Simulation summary

Q: What does r2SCAN meta-GGA give for ilmenite-type NaNbO3?
A: The ab-plane effective electron mass is 1.6 m_0 and the electron effective mass me* along the c direction is 17 m_0.

Q: What does r2SCAN+rVV10 give for Tl2ZrBr2Cl4 (space group C2/m)?
A: The effective mass of electrons at an angle of 3° to the normal of the (100) plane is 1.3 m_0, the me* along b is 2.8 m_0 and the electron effective mass at 3° from the c axis is 3.0 m_0.

Q: What does r2SCAN+rVV10 give for C13H12N2O5 (space group P-1)?
A: The electron effective mass at 3° from the c axis is 2.4 m_0 and the electron effective mass at 22° from [11−1] is 29 m_0.

Q: What does r2SCAN+U give for the gadolinium molybdenum oxide Gd3MoO7 (space group P2_12_12_1)?
A: The me* along b is 2.8 m_0, the electron effective mass me* along the c direction is 23 m_0 and the electron effective mass along a is 50 m_0.

Q: What does r2SCAN+rVV10 give for the barium calcium antimonide Ba2CaSb2 (space group Ibam)?
A: The electron effective mass me* along the c direction is 0.25 m_0, the me* along b is 0.37 m_0 and the electron effective mass along a is 0.76 m_0.

Task: estimate the r2SCAN+U result for Ga4V2O9 (space group P-3c1).
Answer: ab-plane effective electron mass 3.2 m_0 and electron effective mass me* along the c direction 2.3 m_0

Q: What does r2SCAN+rVV10 give for C8H12N2O6 (space group P2_1/c)?
A: The effective mass of electrons at an angle of 16° to the normal of the (100) plane is 4.1 m_0, the electron effective mass at 16° from the c axis is 9.9 m_0 and the me* along b is 11 m_0.

Q: What does r2SCAN+rVV10 give for ZnSnGe2Cl8 (space group P-1)?
A: The electron effective mass at 9° from [110] is 0.40 m_0, the electron effective mass at 16° from [1−11] is 1.8 m_0 and the electron effective mass at 15° from [1−1−1] is 3.0 m_0.

Q: What does r2SCAN+rVV10 give for C12H22CdN4O14 (space group P-1)?
A: The effective electron mass at 22° to the a direction is 9.1 m_0, the electron effective mass at 10° from [1−11] is 27 m_0 and the electron effective mass at 20° from [1−1−1] is 42 m_0.

Q: What does r2SCAN+U give for BaFe2Nb2(PO4)6 (space group R3)?
A: The electron effective mass me* along the c direction is 22 m_0.

Q: What does r2SCAN+rVV10 give for KLuGeS4 (space group P21)?
A: The me* along b is 0.51 m_0, the electron effective mass along a is 2.1 m_0 and the electron effective mass perpendicular to the ab plane is 32 m_0.

Task: estimate the r2SCAN+rVV10 result for RbCaErBr6 (space group P-31c).
Answer: ab-plane effective electron mass 4.6 m_0 and electron effective mass me* along the c direction 9.2 m_0

Q: What does r2SCAN meta-GGA give for LiPbAuS2 (space group P2/c)?
A: The me* along b is 0.29 m_0, the electron effective mass at 2° from the normal to the ab plane is 0.30 m_0 and the effective electron mass at 2° to the a direction is 0.44 m_0.

Q: What does r2SCAN+rVV10 give for the potassium samarium indium iodide KSmIn2I6 (space group R3)?
A: The ab-plane effective electron mass is 3.4 m_0 and the electron effective mass me* along the c direction is 1.9 m_0.

Task: estimate the r2SCAN meta-GGA result for the bismuth scandium tantalum oxide BiSc2TaO8 (space group Cmmm).
Answer: electron effective mass along a 0.33 m_0, electron effective mass me* along the c direction 0.34 m_0 and me* along b 1.7 m_0

Q: What does r2SCAN+rVV10 give for C12H9ClN4O3 (space group Cc)?
A: The electron effective mass along a is 3.6 m_0 and the electron effective mass perpendicular to the ab plane is 23 m_0.

Task: estimate the r2SCAN meta-GGA result for Pm2Be2GeO7 (space group P-42_1m).
Answer: ab-plane effective electron mass 0.49 m_0 and electron effective mass me* along the c direction 0.67 m_0

Task: estimate the r2SCAN+rVV10 result for C22H18Br4O4 (space group C2/m).
Answer: me* along b 0.33 m_0, electron effective mass along a 5.5 m_0 and electron effective mass perpendicular to the ab plane 37 m_0

Task: estimate the r2SCAN+rVV10 result for the cadmium telluride CdTe (space group P6_422).
Answer: ab-plane effective electron mass 0.088 m_0 and electron effective mass me* along the c direction 0.066 m_0
Experimentally, CdTe (F-43m) has an electron mass of 0.11 m_e (density-of-states) and an electron mass of 0.095 m_e.

Task: estimate the r2SCAN+rVV10 result for EuBr2·6H2O (space group P321).
Answer: ab-plane effective electron mass 0.44 m_0 and electron effective mass me* along the c direction 0.45 m_0

Q: What does r2SCAN+U give for the lithium chromium americium fluoride LiCrAmF6 (space group P2_1/c)?
A: The effective electron mass at 12° to the a direction is 5.2 m_0, the me* along b is 17 m_0 and the electron effective mass at 12° from the normal to the ab plane is 27 m_0.

Q: What does r2SCAN meta-GGA give for the yttrium scandium aluminum oxide Y2ScAlO6 (space group P2_1/c)?
A: The me* along b is 1.2 m_0, the effective mass of electrons at an angle of 8° to the normal of the (100) plane is 1.2 m_0 and the electron effective mass at 8° from the c axis is 2.7 m_0.

Q: What does r2SCAN+U give for Na3LiCoTeO6 (space group C2)?
A: The effective mass of electrons at an angle of 11° to the normal of the (100) plane is 0.47 m_0 and the me* perpendicular to that axis is 0.50 m_0.

Q: What does r2SCAN meta-GGA give for the lithium terbium yttrium sulfide Li3TbY2S6 (space group C2/m)?
A: The electron effective mass along a is 0.45 m_0, the me* along b is 0.46 m_0 and the electron effective mass perpendicular to the ab plane is 0.56 m_0.

Q: What does r2SCAN+rVV10 give for the potassium thallium tin bromide K3Tl3SnBr8 (space group R-3m)?
A: The ab-plane effective electron mass is 0.84 m_0 and the electron effective mass me* along the c direction is 0.48 m_0.

Q: What does r2SCAN meta-GGA give for ScPuS3 (space group Pnma)?
A: The electron effective mass me* along the c direction is 6.7 m_0, the electron effective mass along a is 12 m_0 and the me* along b is 18 m_0.

Q: What does r2SCAN meta-GGA give for Cu2HgGeSeS3 (space group Cm)?
A: The electron effective mass at 23° from the normal to the ab plane is 0.079 m_0, the effective electron mass at 23° to the a direction is 0.093 m_0 and the me* along b is 0.099 m_0.

Q: What does r2SCAN meta-GGA give for NaBO2 (space group R-3c)?
A: The ab-plane effective electron mass is 0.70 m_0 and the electron effective mass me* along the c direction is 0.38 m_0.

Task: estimate the r2SCAN meta-GGA result for the sodium copper oxide Na4CuO3 (space group Cc).
Answer: effective mass of electrons at an angle of 4° to the normal of the (100) plane 5.1 m_0, me* along b 5.7 m_0 and electron effective mass at 4° from the c axis 12 m_0

Task: estimate the r2SCAN meta-GGA result for Ba3In2(AsO4)4 (space group P2_1/c).
Answer: me* along b 0.41 m_0, electron effective mass at 19° from the normal to the ab plane 0.42 m_0 and effective electron mass at 19° to the a direction 0.47 m_0

Q: What does r2SCAN meta-GGA give for the magnesium copper phosphide MgCuP (space group P6_3mc)?
A: The ab-plane effective electron mass is 0.45 m_0 and the electron effective mass me* along the c direction is 0.25 m_0.

Task: estimate the r2SCAN meta-GGA result for the barium copper scandium sulfide BaCuScS3 (space group Cmcm).
Answer: electron effective mass along a 0.41 m_0, me* along b 1.2 m_0 and electron effective mass me* along the c direction 1.2 m_0